Calculated properties

## Fe4Al in I4/m, (310) surface
r²SCAN results
E_vac − E_F: 4.28 eV

## Mn₂FeAl₃ in C2/m, (010) surface
r²SCAN results
E_vac − E_F: 4.59 eV

## Y₅Au₂ in C2/c, (20-1) surface
r²SCAN results
E_vac − E_F: 3.30 eV

## TaTc in Pm-3m, (221) surface
r²SCAN results
E_vac − E_F: 4.06 eV

## Sr₄MnAs₄ in P4₂/nmc, (110) surface
r²SCAN results
E_vac − E_F: 3.19 eV

## LaGa₂Al₂ in I4/mmm, (114) surface
r²SCAN results
E_vac − E_F: 3.63 eV

## SrAu3Ga4 in P4/mmm, (111) surface
r²SCAN results
E_vac − E_F: 4.00 eV

## β-Nb₂C in P-31m, (20-21) surface
r²SCAN results
E_vac − E_F: 3.35 eV

## Zr₂Si in I4/mcm, (001) surface
r²SCAN results
E_vac − E_F: 4.22 eV

## CrPt₅ in Cmmm, (151) surface
r²SCAN results
E_vac − E_F: 5.32 eV

## Li₂BaSi in Pmmn, (011) surface
r²SCAN results
E_vac − E_F: 1.77 eV

## Sc₂GaAs in Cmcm, (111) surface
r²SCAN results
E_vac − E_F: 4.01 eV

## BaCuGe in P-6m2, (11-22) surface
r²SCAN results
E_vac − E_F: 2.97 eV

## Y₂AlGe₃ in Pnma, (201) surface
r²SCAN results
E_vac − E_F: 4.14 eV

## Nd₂Rh₃Al₉ in Cmcm, (100) surface
GGA-PBEsol results
E_vac − E_F: 3.90 eV

## Ba3Ir in P63/mcm, (11-20) surface
r²SCAN results
E_vac − E_F: 2.31 eV